Computed values

Q: What does GGA-PBEsol give for Sc2HfCu (P4/mmm)?
A: The lowest optical phonon at the zone centre (negative if imaginary) is 105.4 cm⁻¹.